Task: estimate the r2SCAN with HSE06 band edges result for a vanadium vacancy in zircon-type LuVO4 (in the growth limit that most favours this defect) (remark: further charges may be stable).
Answer: defect formation enthalpy with the Fermi energy at midgap 5.66 eV

Q: What does r2SCAN with HSE06 band edges give for a Pr vacancy in cuspidine-type Pr4Ga2O9 (crystallographic site 4e at (0.17, 0.62, 0.57), synthesis conditions most favoring the defect) (remark: further charges may be stable)?
A: The defect formation enthalpy with the Fermi energy at midgap is 2.89 eV.